Within r2SCAN meta-GGA, Bi on Ta's site in B-Ta2O5 (C2/c) is found to have a closest bismuth–oxygen distance, charge state -2 of 2.13 Å and a magnitude of the Bi displacement from its lattice site for defect charge -2 of 0.13 Å. BHOC(CH3)(CHC(CH3)(O))/Rh(111) was studied in rev-vdW-DF2, where its q_Bader(ads) equals -0.27 e, its ΔWF on adsorption, 1.01 nm² per adsorbate equals -0.78 eV and its largest harmonic frequency of the adsorbed species equals 3039 cm⁻¹.